Calculated properties

compound & space group & method & net moment [μB/atom] \\
\hline
triclinic CuF$_{6}$Pu & P-1 & r2SCAN+U & 0.00 \\
Sr2CrTaO6 & I4/m & r2SCAN+U & 0.00 \\
orthorhombic Cr$_{3}$SiZr$_{2}$ & Cmcm & r2SCAN meta-GGA & 0.42 \\
Zr6TiZn5 & Cmmm & r2SCAN meta-GGA & 0.00 \\
trigonal Cl$_{6}$LiNaOs & P-31c & r2SCAN meta-GGA & 0.00 \\
trigonal AlF$_{6}$NaV & P-31c & r2SCAN+U & 0.00 \\
tetragonal B$_{2}$CFe$_{2}$Sc & I4/mmm & r2SCAN meta-GGA & 0.00 \\
orthorhombic Ba$_{6}$GaSi$_{2}$ & Immm & r2SCAN meta-GGA & 0.00 \\